With MACE-MPA-0 (machine-learned potential), we obtain for the neutral point defect V_Pt in CaO4Pt2 (P4_2/mmc) (28-atom host supercell, chemical potentials taken from the elemental phases) a defect formation energy of 2.94 eV. Calculations on Cu3FeSe4 (P-43m) with HSE06 yield a highest spin magnetic moment among all atomic sites of 3.518 μB. Calculations on Cu2Se3Si (Cc) with LDA yield a calculated min. direct gap of 0.205 eV. With PET-MAD-S 1.6 (machine-learned potential), we obtain for Br2ClI3Rb2W (Cm) a Debye temperature from elastic constants of 118.2 K. With PBEsol, we obtain for Pt substituting for Co in Ti3IrCo2 (P4/mmm) (1 in 8) (remark: doubtful) a near-Fermi-level density of states (DOS, window half-width ≈ 0.4 eV) of 1.019 states/eV per atom, a near-EF spin polarization of 2.15 %, a net spin magnetisation per cell of 0.748 μB and a highest spin magnetic moment among all atomic sites of 0.826 μB. With LDA, we obtain for the point defect Sn_Cu in tetragonal CuO2Sr (1 out of 8) a near-Fermi-level density of states (DOS, window half-width ≈ 0.4 eV) of 0.123 states/eV per atom. Calculations on the neutral point defect V_Mo (site 4 of 5) in Mo12PtSi3 (Pmmm) (32-atom host supercell, chemical potentials taken from the elemental phases) with HSE06 (remark: doubtful: it includes the strain energy of another functional's geometry) yield a defect formation energy of 3.12 eV. With r2SCAN, we obtain for the neutral point defect O_i in BaCuGa3 (I4mm) (25-atom host supercell, chemical potentials taken from the elemental phases) a defect formation energy of -2.62 eV. Calculations on the point defect La_Y (next to 2 Ir and 4 Te) in IrTe3Y4 (Cmmm) (1 out of 16) with r2SCAN yield a substitution energy E_sub of -0.38 eV. With PBEsol, we obtain for Pt2W (C2/m) a V/N of 14.9 Å^3/atom. Calculations on the (10-10) surface of Mg3Y3PtPd2 (P-62m) (12.6 Å film) with PBEsol yield a work function Φ of 3.17 eV. Calculations on Ge2Ir2Tb (P4/nmm) with PBEsol yield a V/N of 17.5 Å^3/atom. With r2SCAN, we obtain for CoCu2Ni2(10-10) surface (P-3m1) (d_slab = 8.6 Å) a surface energy σ of 2.29 J m-2. With HSE06, we obtain for CsF3Na2 (Immm) a V/N of 17.8 Å^3/atom. Calculations on the neutral point defect O_i in HfIr9Sc2 (P4/mmm) (24 atoms/cell) with r2SCAN yield a maximum displacement of a host atom from its unrelaxed position of 0.160 Å. Calculations on the point defect Bi_Sn in Se2SnTa (P-6m2) (1 out of 9) with HSE06 (remark: doubtful) yield a substitution energy E_sub of -0.05 eV. Calculations on S substituting for N in Sr3NBi (P63/mmc) (1 in 6) with SevenNet-0 (machine-learned potential) yield a substitution energy E_sub of -1.65 eV. Calculations on a nanosheet of Ga2In6Se7Te (Cm) (2-layer) with HSE06+D3 yield a cleavage energy Ecl of 0.18 J m-2. Calculations on Ba2O18Ru7 (P-1) with r2SCAN (remark: doubtful) yield a near-Fermi-level density of states (DOS, window half-width ≈ 0.4 eV) of 0.343 states/eV per atom, a near-EF spin polarization of -15.14 % and a highest spin magnetic moment among all atomic sites of 1.287 μB. With r2SCAN, we obtain for a neutral Mo-on-Al antisite (next to 6 Al, 3 Mo and 3 Nb) in Nb2MoAlC2 (P3m1) (48-atom cell, from the pure elements) (remark: doubtful) a defect formation energy of 1.38 eV. With HSE06+D3(BJ), we obtain for a nanosheet of I2La2Pb (P-3m1) (3-layer) a calculated electronic band gap of 0.52 eV. Calculations on the neutral point defect V_Ir (8-fold site) in Al4Ir2NiRu (P4mm) (32-atom host supercell, chemical potentials taken from the elemental phases) with r2SCAN yield a defect formation energy of 2.23 eV. With r2SCAN-L, we obtain for CaPbZn(10-10) surface (P6_3mc) (d_slab = 12.2 Å) a near-Fermi-level density of states (DOS, window half-width ≈ 0.2 eV) of 0.420 states/eV per atom. With r2SCAN+rVV10, we obtain for a nanosheet of Ag2Br6Cr (R-3) (number of layers: 1) a net spin moment of 0.22 μ_B/atom.